| formula | symmetry | case | method | isomer shift δ at the Gd site referred to a source embedded in SmPd3 [mm/s] | Gd quadrupole interaction eQV_zz [mm/s] | principal component of the electric field gradient at the gadolinium site [×10²¹ V/m²] | EFG asymmetry parameter η at the Gd site |
|---|---|---|---|---|---|---|---|
| GdCr2Si2 | I4/mmm, #139 | Gd-155 Moessbauer spectrometry | r²SCAN | 0.52 | -1.75 | -3.97 | 0.00 |